[WC] Li2LuYSe4 (P2/m): volume = 21.9 Å^3/atom
[DFT (PBEsol)] SrCuSi (P63/mmc) (remark: doubtful: two programs disagree under PBEsol): bulk resistivity × MFP, c direction = 119.6 10⁻¹⁶ Ω m²